Simulation summary

When the fifth transition state in the aqueous cleavage of the Ti-O bond of Ti(OH)3-OTi(OH)3 (a cluster model of TiO2) by two HF (3 further explicit waters, etchant at 1 mol/L, its parts already together, a path on which the metal first binds the new group; at this point: Ti-O breaks) is calculated with ωB97M-V/SMD//B3LYP-D4, the WBI of the Ti–O bond to the leaving group is 0.04, the IAO partial charge of the central Ti is 1.46 e and the IAO charge on the leaving O is -0.77 e.
When a surface Zn atom (bonded to H and 3 O; 1.4 Å below the adsorbate-free surface's top heavy atom) beside reacted SiH3(NiPr2) (split into C6H16NSi (on Ga and O) and H (on Zn)) on clean surface of InGaZnO4 in the amorphous phase (coverage 0.86 × 10¹⁴ cm⁻²) is calculated with HSE06 ΔSCF on r2SCAN+rVV10 geometries (remark: its lab check passed, but had no case like this; one small patch, and a learned potential made the glass; its calibration, in a metal, may not carry over; other products may be lower), the binding energy E_b of the zinc 2p3/2 level with respect to the vacuum level of the surface without adsorbates (calibrated to one measured line) is 1026.98 eV.
When the gas-phase ion-pair formation e⁻ + SiHMeCl2 → SiHMeCl⁺ + Cl⁻ + e⁻ is calculated with ωB97M-V//ωB97X-D3(BJ) (remark: not checked against measurements), the thermochemical reaction threshold ΔE(0 K) is 8.43 eV.
We ran CCSD(T)//PBE0-D3(BJ) on the gas-phase reaction InH2(NHtBu) → InH + tBuNH2 (remark: not checked against measurements) and found that its single-step enthalpy barrier at 298 K is 189.5 kJ/mol.
We ran DD-PBE0 on r2SCAN geometries on interstitial Li in amorphous Al2SiO5 (total cell charge 0, mean over cells of the lowest-energy site) (remark: not checked against measurements; a learned potential made the glass; charge or spin leaves the guest in some cells; an electronic state is unsure) and found that its solution energy relative to a free lithium atom is -1.58 eV.
We ran PW6B95-D3(BJ)//ωB97X-D3(BJ) on the gas-phase ligand exchange NbH3Cp2 + Al(CH3)3 → NbH2(CH3)Cp2 + AlH(CH3)2 (remark: not checked against measurements) and found that its enthalpy of activation at 298 K (singlet pathway, from separated reactants) is 92.9 kJ/mol.
When Ru(cyclo[CH2CHCHCHCHCH])(CO)3/Ru(10-11) is calculated with rev-vdW-DF2 (remark: this method missed its lab check; some starts fell apart, so it may be short-lived), the ΔE_f [Ru(s), CH4(g), H2O(g), H2(g) reference] is 7.69 eV.
We ran ωB97M(2)//PBE0-D3(BJ) on the gas-phase reaction Pt(CH3)3Cp → Pt(CH3)Cp + C2H6 (remark: the same calculation in ωB97M-V missed its lab check on main-group barriers) and found that its single-step activation enthalpy at 298 K is 196.7 kJ/mol.
When SiH2I2 on Si-terminated tetragonal MoSi2(112) with 16.9 preadsorbed Si atoms/nm² (A = 1.24 nm²) is calculated with rev-vdW-DF2 (remark: this method missed its lab check on clean surfaces; the surface itself rearranges; the layer rearranges into a lower form than its reference; the layer has a lower arrangement that the search missed), the ΔE_ads (negative for stable adsorption) is -0.67 eV and the E_ads − E_ads(clean surface), positive if weaker is -0.04 eV.
We ran rev-vdW-DF2 on an ordered monolayer of the phosphonic acid C12H27O3P (R-PO(OH)2 → RPO3* + H2, R = dodecyl) on bare Au(111) (3.92 molecules per nm², 2 per cell) (remark: this kind of calculation missed its lab check; such tilts were far too large; without the herringbone reconstruction) and found that its average angle between the molecular tails and the surface normal is 45 °.
We ran HSE06 ΔSCF on a Si atom (bonded to 4 O at 1.63 to 1.65 Å; 0.2 Å into the amorphous HfO2 from the interface) in a stack of bilayer of a-HfO2 on top of a-SiO2 (remark: atoms' shifts narrowly missed their lab check; one small model of the interface; the frozen core made Si's shifts 12% too large in test molecules; includes this model's interface dipole) and found that its silicon 2p binding energy minus its average over the interior of the amorphous SiO2 layer is -0.24 eV.
When a N dopant on a C site complexed with a N dopant on a C site (N_C–N_C) in 4H-SiC (4H polytype, charge 0, Cs symmetry, local vibrational mode: the 2nd highest of 2, in a phonon gap) is calculated with PBEsol at r2SCAN's lattice (remark: its lab check passed, but had no case like this), the ν_harm is 647 cm⁻¹.
We ran r2SCAN on interstitial B atom at a coherent twin interface on the (112) plane of Ta in Im-3m, #229 (with an in-plane translation away from the ideal structure) (remark: not checked against measurements; may be too low, as whole planes slid; may not be converged with the cell's size) and found that its minimum segregation energy over the fault sites (E_seg < 0 when bound) is -0.561 eV.
As measured, Ni2Si (Pnma) has a work function of 4.9 eV. When a (101)-oriented surface of Ni2Si in Pnma, #62 (outer planes as cut: Si/Si/Ni/Ni at depths of 0.0/0.8/1.1/1.4 Å, axes: 5.0 × 3.7 × 7.0 Å) is calculated with optB88-vdW//rev-vdW-DF2 (remark: not checked against measurements), the work function φ is 4.8 eV.
We ran r2SCAN+rVV10 on EtOH adsorbed on bare rutile SnO2(110) (coverage 0.78 per nm², intact) and found that its shortest bond from adsorbate O to surface Sn is 2.13 Å, its shortest H···O hydrogen-bond distance in O-H···O, adsorbate as donor is 1.50 Å, its largest adsorption-induced change in O-H bond length is 0.098 Å and its largest adsorption-induced change in C-O bond length is 0.025 Å.
We ran RPBE on Al at a Si site of the [001] Σ5 (310) symmetric tilt grain boundary in C1 (CaF2-type) CoSi2 (area per solute atom of 0.89 nm²) (remark: not checked against measurements) and found that its energy of the solute at its most stable segregation site minus that on a substitutional site in bulk CoSi2 is -0.51 eV.